monoclinic BiCl₄Cu [P2₁/c, monoclinic], (011) slab
functional: DFT (r2SCAN)
remark: perhaps lowered by a distortion
E_surf: 0.1 J/m2

tetragonal Bi₂MoO₆ [P4̄2₁m, tetragonal]
functional: r2SCAN+rVV10
magnetic moment: 0.0 Bohr magnetons per atom

tetragonal Au₅HfY [P4/nmm, tetragonal], (110) slab
functional: DFT (r2SCAN)
work function Φ: 4.2 eV

orthorhombic CsSnBr3 [Pnma], interstitial H
functional: a hydrogen-like model (on r2SCAN+rVV10's band mass)
remark: a hydrogen-like estimate
acceptor ionization energy: 0.00 eV
ionization energy of the deepest defect level, measured from the nearer band edge: 0.00 eV

Lu5CdSc5SiO18 [Pc]
functional: DFT (r2SCAN)
formation energy: -3.5 eV/atom

K2GeP2 [Ibam]
functional: r2SCAN+rVV10
formation energy: -0.5 eV/atom

tetragonal CdMgP₄Si₂ [I4̄, tetragonal]
functional: DFT (r2SCAN)
B0: 81 GPa

YWO4 [P-1]
functional: DFT (r2SCAN)
magnetic moment: 0.0 Bohr magnetons per atom